First-principles data

Within HSE06, VWMoRu in F-43m is found to have a theoretical bandgap energy of 0.00 eV.
MgHgZn2Se4 in R3m (at the lattice parameters of MgHgZn2S4) was studied in mBJ, where its theoretical bandgap energy equals 1.79 eV.
Within HSE06, InB4N5 in Imm2 (P = 4.5 GPa) is found to have a theoretical bandgap energy of 3.11 eV.
Within HSE06, NiAgBi4 in P4/mmm is found to have a theoretical bandgap energy of 0.00 eV.
Within HSE06, CdZn4O5 in R3m is found to have a theoretical bandgap energy of 1.75 eV.
Within DD-r2SCANH, Sc4GeO8 in C2/m is found to have a theoretical bandgap energy of 6.29 eV.
NbCu2 in P6/mmm (at the lattice parameters of NbAu2) was studied in HSE06, where its theoretical bandgap energy equals 0.00 eV.
Within GW (G0W0 from r2SCAN), ZnInGaTe2S2 in P1 is found to have a theoretical bandgap energy of 2.21 eV.
Within GW (G0W0 from r2SCAN), SrCaNCl in P6_3mc is found to have a theoretical bandgap energy of 3.66 eV.
Within HSE06, VAg3Cu2 in P4/mmm (remark: not the ground state; doubtful) is found to have a theoretical bandgap energy of 0.00 eV.
VTa2NbC4 in P4/mmm was studied in mBEEF, where its theoretical bandgap energy equals 0.00 eV.
Within HSE06, KLi2SbS4 in I-42m (sheared by +4.5% between the [110] and [001] axes) is found to have a theoretical bandgap energy of 3.27 eV.